First-principles data

Q: What does PET-OMAD-S+D3(BJ) (machine-learned potential) give for lithium gallium diselenide (R3m) (remark: without LO-TO splitting)?
A: The highest phonon wavenumber at q = 0 (without LO–TO splitting) is 464 cm^-1.

Q: What does r2SCAN give for the (100) facet of Al1 In2 N5 Sc2 (C2/m) (4.6 Å thin film)?
A: The surface energy per unit area is 2.61 J m-2.

Task: estimate the PBEsol result for SiGeO4 (C2221).
Answer: average distance between Ge and its 4 nearest neighbours 1.742 Å

Task: estimate the r2SCAN result for Sn substituting for Al (site 5 of 5) in InAl5N6 (Cm) (1 in 15).
Answer: energy of substitution 5.41 eV

Task: estimate the LDA result for In2GaAlP3Sb (Pmm2).
Answer: calculated energy gap 0.17 eV

Q: What does PW91 give for Fe2 Ni9 Pt1 (P4/mmm)?
A: The electronic density of states near the Fermi level (within about 0.4 eV) is 1.046 states/eV per atom, the spin polarization P close to the Fermi level is -50.77 % and the max. atomic spin moment ms is 2.822 Bohr magnetons.

Q: What does PET-OMat-S (machine-learned potential) give for Mo2 Si6 W1 (C222)?
A: The Voigt–Reuss–Hill shear modulus is 131.8 GPa, the Young's modulus (Voigt–Reuss–Hill average) is 325.1 GPa, the Poisson's ratio (Hill) is 0.233, the longitudinal sound speed in the polycrystalline material is 7.150 km/s, the polycrystalline transverse sound velocity is 4.219 km/s and the ΘD (elastic) is 583.7 K.

Q: What does SevenNet-l3i5 (machine-learned potential) give for the (11-20) facet of Al3 Ir1 (R-3m) (8.6 Å thin film)?
A: The surface energy per unit area is 1.18 J m-2.